Computed values

## AsPS3 in C2, #5
r2SCAN, of the electrons alone results
birefringence: 0.674
refractive index: 2.472

## LiC2H in P2_1/m, #11
r2SCAN, of the electrons alone results
birefringence: 0.201
refractive index: 1.599